crystal & space group & system & theory & remark & result \\
\hline
Sr$_5$CaO$_6$ & No. 12 & P$_\text{O}$ center (site 2 of 2), 1/24 substitution & vdW-DF & - & net spin moment of the cell 1 μB; largest spin moment on one atom 0.578 μB \\
InGa$_2$PAs$_2$ & No. 156 & Vac$_\text{In}^{×}$ center (site 1 of 2), 36-site supercell & HSE06 hybrid DFT & doubtful & net spin moment of the cell 1 μB \\
La$_2$YScO$_6$ & No. 6 & Vac$_\text{La}^{×}$ center (site 2 of 2), 30-site supercell & MS-PBEl & - & net spin moment of the cell 1.001 μB; largest spin moment on one atom 0.541 μB \\
cubic double perovskite Sr$_2$AlTaO$_6$ & - & Mo$_\text{Al}$ center, 1/4 substitution & DFT (PBEsol) & - & net spin moment of the cell 3.001 μB; largest spin moment on one atom 1.946 μB \\
Bi$_3$SbS$_3$Te$_3$ & No. 8 & Cu$_\text{i}^{×}$ center, 30-site supercell & rVV10 & doubtful & net spin moment of the cell 0.369 μB; largest spin moment on one atom 0.036 μB \\
Sc$_2$CrSbO$_8$ & No. 65 & Ca$_\text{Sc}$ center, 1/8 substitution & N12 & doubtful: the moment doesn't fit the electron count, so bands are partly filled on this k-mesh & net spin moment of the cell 3.962 μB; largest spin moment on one atom 1.070 μB \\
Na$_3$NbSe$_4$ & No. 217 & Vac$_\text{Se}^{×}$ center, 32-site supercell & r2SCAN+D3(BJ) & doubtful: the run may have ended in a false, metastable or unconverged electronic or spin state & net spin moment of the cell 2 μB; largest spin moment on one atom 1.063 μB \\
rock salt AlN & - & Zn$_\text{Al}$ center, 1/16 substitution & DFT (PBEsol) & doubtful & net spin moment of the cell 0.177 μB; largest spin moment on one atom 0.013 μB \\
ε-FeSi & P213 & Ni substituting for Si, 1 in 16 & r2SCAN meta-GGA & doubtful: the moment doesn't fit the electron count, so bands are partly filled on this k-mesh & net spin moment of the cell 21.55 μB; largest spin moment on one atom 2.194 μB \\
Ba$_2$SrCaSe$_4$ & No. 10 & Ba$_\text{i}^{×}$ center, 32-site supercell & r2SCAN meta-GGA & doubtful: the moment doesn't fit the electron count, so bands are partly filled on this k-mesh & net spin moment of the cell 0.822 μB; largest spin moment on one atom 0.127 μB \\
Sr$_2$PtH$_6$ & No. 64 & H$_\text{i}^{×}$ center, 36-site supercell & DFT (PBEsol) & doubtful: it relaxed to a cell whose proportions differ from the given one's by over 8% & net spin moment of the cell 0.323 μB; largest spin moment on one atom 0.079 μB \\
Cs$_2$LiMnH$_6$ & No. 164 & O$_\text{H}$ center, doped with 16.7% oxygen & TPSS & - & net spin moment of the cell 3 μB; largest spin moment on one atom 2.105 μB \\
TiGaF5 & C2/c & La substituting for Ti, 1 in 4 & WC & - & net spin moment of the cell 1 μB; largest spin moment on one atom 0.386 μB \\
Cu2ZnSnS4 & I-42m & Mn substituting for Sn, 1 in 4 & EV93 & - & net spin moment of the cell 3.024 μB; largest spin moment on one atom 3.780 μB \\
Mg$_4$Zn$_4$S$_5$Se$_3$ & No. 156 & Vac$_\text{Zn}^{×}$ center (site 1 of 4), 48-site supercell & AM05 & doubtful: the moment doesn't fit the electron count, so bands are partly filled on this k-mesh & net spin moment of the cell 1.556 μB; largest spin moment on one atom 0.195 μB \\
Mg$_6$LaCu$_2$ & No. 123 & Mn$_\text{Cu}$ center, doped with 12.5% manganese & r2SCAN meta-GGA & - & net spin moment of the cell 3.509 μB; largest spin moment on one atom 4.038 μB \\